Calculated properties

1. P at a Σ = 7 (321)[-111] symmetric tilt boundary in BCC W, most stable site, one solute atom per 0.94 nm²: r2SCAN meta-GGA distance from the P solute to the nearest W atom 2.29 Å, q_Bader of the P solute -1.23 e, Voronoi volume of the P solute 13.7 Å³